Computed values

Formula; Space group; Functional; Volume [A^3/atom]
MgHF; Cmmm; PET-MAD-S 1.6 (machine-learned potential); 11